Computed values

a free-standing (100) film of 6 cation layers cut from polar orthorhombic (Pca21) ZrO2, polar axis c, 1×2 cell, bare, doped with 1 Nb for Zr and 1 N for O per 51 Å² cell, dopants in the outermost cation layer by PBEsol on r2SCAN+rVV10 geometries (remark: not checked against measurements) => solution energy (taking up monoclinic NbON and giving off monoclinic ZrO2) -0.102 eV per Nb, change on doping in the vacuum-level step (face near the dopants minus far face) -0.19 eV